{"formula": "Ti4Ga5Sn", "sg": "P4/m, #83", "xc": "r2SCAN meta-GGA", "CIE 1976 lightness": 76, "CIE a*": -1, "CIE 1976 b* coordinate": 1, "C*": 1}
{"formula": "SrCuP2", "sg": "Cmcm", "xc": "r2SCAN meta-GGA", "CIE 1976 lightness": 71, "CIE a*": 6, "CIE 1976 b* coordinate": 11, "C*": 12}
{"formula": "Hf2Pt3Cu", "sg": "P4mm, #99", "xc": "r2SCAN meta-GGA", "CIE 1976 lightness": 69, "CIE a*": -3, "CIE 1976 b* coordinate": -4, "C*": 5}
{"formula": "V3Te4", "sg": "C2/m, #12", "xc": "r2SCAN meta-GGA", "CIE 1976 lightness": 66, "CIE a*": -1, "CIE 1976 b* coordinate": -3, "C*": 3}
{"formula": "Sc4HfN4", "sg": "R-3m", "xc": "r2SCAN meta-GGA", "CIE 1976 lightness": 68, "CIE a*": 7, "CIE 1976 b* coordinate": 40, "C*": 41}
{"formula": "LaNiPdSnAs", "sg": "P4/nmm, #129", "xc": "r2SCAN meta-GGA", "CIE 1976 lightness": 75, "CIE a*": 2, "CIE 1976 b* coordinate": 3, "C*": 4}
{"formula": "TiCuZn", "sg": "P-6m2", "xc": "r2SCAN meta-GGA", "CIE 1976 lightness": 83, "CIE a*": -1, "CIE 1976 b* coordinate": 5, "C*": 5}
{"formula": "CrRu2Ir", "sg": "P4/mmm, #123", "xc": "r2SCAN meta-GGA", "CIE 1976 lightness": 85, "CIE a*": -1, "CIE 1976 b* coordinate": 0.00, "C*": 1}
{"formula": "SrAuSn4", "sg": "Cmcm, #63", "xc": "r2SCAN meta-GGA", "CIE 1976 lightness": 85, "CIE a*": -2, "CIE 1976 b* coordinate": 1, "C*": 2}
{"formula": "Hf3Se", "sg": "Cmcm", "xc": "r2SCAN meta-GGA", "CIE 1976 lightness": 79, "CIE a*": -2, "CIE 1976 b* coordinate": 5, "C*": 5}
{"formula": "Ta2SiC", "sg": "P63/mmc, #194", "xc": "r2SCAN meta-GGA", "CIE 1976 lightness": 82, "CIE a*": -2, "CIE 1976 b* coordinate": 12, "C*": 12}
{"formula": "Pd4Au4Sn", "sg": "I4/mmm, #139", "xc": "r2SCAN meta-GGA", "CIE 1976 lightness": 80, "CIE a*": 1, "CIE 1976 b* coordinate": 5, "C*": 5}
{"formula": "In3Ga2Sn2", "sg": "C2/m, #12", "xc": "r2SCAN meta-GGA", "CIE 1976 lightness": 93, "CIE a*": 0.00, "CIE 1976 b* coordinate": 0.00, "C*": 0.00}
{"formula": "CrGaAl", "sg": "P42/mmc, #131", "xc": "r2SCAN meta-GGA", "CIE 1976 lightness": 76, "CIE a*": -1, "CIE 1976 b* coordinate": -8, "C*": 9}
{"formula": "ScZrAu6", "sg": "Pmm2, #25", "xc": "r2SCAN meta-GGA", "CIE 1976 lightness": 76, "CIE a*": -2, "CIE 1976 b* coordinate": 11, "C*": 11}
{"formula": "SrZrNbIr2", "sg": "I-4m2, #119", "xc": "r2SCAN meta-GGA", "CIE 1976 lightness": 70, "CIE a*": 1, "CIE 1976 b* coordinate": -3, "C*": 3}